Simulation summary

the reaction Ir(EtCp)(chd)* → Ir(EtCp)* + chd* on Ir(111) precovered with 5.6 NH per nm² (1.61 nm² cell, chd: 1,3-cyclohexadiene) was studied in r2SCAN+rVV10//rev-vdW-DF2 (remark: the same calculation in rev-vdW-DF2 missed its lab check on clean surfaces' barriers; the layer rearranges into a lower form than its reference; the surface itself rearranges; counts from the reactant's rearranged layer; the top may be too high, as its layer is in a higher form than the reactant's; the search may have missed a lower arrangement of the layer; DFT didn't follow the whole path), where its activation barrier relative to the adsorbed reactant equals 2.42 eV.